DFT results

Crystal, Space group, System, Method, Remark, Number of unpaired spins in charge state +2, Number of unpaired spins in charge state +1, Number of unpaired spins in charge state 0
Rb₂In₂Te₆O₁₆, P1̄, "O-site vacancy (V_O), on the 2i (0.27, 0.89, 0.15) site", r2SCAN with HSE06 band edges, further charges may be stable, 0.00, 1, 0.00